{"formula": "As2AlB3N6", "sg": "P3m1", "case": "at 2 GPa", "xc": "PBE+D3(BJ)", "density of states within about 0.4 eV of the Fermi energy [states/eV per atom]": 0.176}